According to r2SCAN ΔSCF, an O atom (neighbours In at 2.07 Å (which has 4 O), Zn at 2.12 Å (4 O), In at 2.14 Å (5 O), In at 2.18 Å (5 O); 2.53 Å from the defect) at an O vacancy holding one H (charge +1; as H on metal; the missing O was bonded to 1 In, 1 Ga and 1 Zn; nearest metals Ga at 1.7 Å, Zn at 2.0 Å, In at 2.3 Å, Ga at 2.8 Å and Ga at 3.3 Å) in a-InGaZnO₄ at a low density of 5.53 g/cm³ (remark: not checked against measurements; a learned potential made the glass; includes a lasting rearrangement of the glass; without the cell's charged background, about 0.2 eV higher per unit of positive charge) has a core-level O 1s binding-energy shift (relative to its element's mean in the defect-free film) of 0.47 eV.